Computed values

According to DFT (PBE), NaLiO [P63/mmc, hexagonal] has a computed band gap of 2.9 eV.

At the PBE0@PBE level, ordered YTa0.5Nb0.5O4 [P2, monoclinic] shows a computed band gap of 6.3 eV.

At the GW (G0W0@PBEsol) level, ordered Hf0.5Zr0.25Ti0.25O2 [C222, orthorhombic] shows a computed band gap of 4.9 eV.

According to PBE0@PBE, GaAl2P3 [I-4m2, tetragonal] (-1% biaxial strain in the (100) plane) has a computed band gap of 2.8 eV.

At the r2SCAN meta-GGA level, a free-standing 2D crystal of ordered In0.5Ga0.5S0.5Se0.5 (+0.5% biaxial strain in its plane) shows a computed band gap of 1.8 eV.

According to DFT (PBEsol), ordered Hf0.5Zr0.5WMo [Imm2, orthorhombic] (at 9 GPa) has a computed band gap of 0.0 eV.

At the GLLB-SC level, a free-standing 2D crystal of GeSe shows a computed band gap of 1.5 eV.

At the HSE06 hybrid DFT level, ZnO [F-43m] shows a computed band gap of 2.3 eV. Experiment gives it a band gap of 3.27 eV (zinc blende).

According to HSE06@PBE, MgZnTe2 [P-4m2] has a computed band gap of 2.2 eV.

According to r²SCAN+D3(BJ), WHfS3Se [P3m1, trigonal] has a computed band gap of 0.0 eV.

According to DFT (PBE), HfSiC2 [R3m] (+0.75% biaxial strain in the (0001) plane) has a computed band gap of 1.3 eV.

At the HSE06 hybrid DFT level, BAs [Fm-3m] shows a computed band gap of 0.0 eV. When BAs (zincblende, F-43m) is measured, the band gap is 1.82 eV.

At the DFT (PBE) level, NaI [Fm-3m] shows a computed band gap of 3.7 eV. Experiment gives NaI (Fm-3m) a band gap of 5.9 eV (rock salt, mostly low-temperature values).

According to WC, LiPdGaF6 [P-31c, trigonal] has a computed band gap of 0.0 eV.

According to DFT (PBEsol), ordered Al0.5Ga0.5B2N3 [Pm, monoclinic] has a computed band gap of 2.6 eV.

According to HSE06 hybrid DFT, ordered In0.5Al0.5P0.5As0.5 [R3m, rhombohedral] has a computed band gap of 1.6 eV.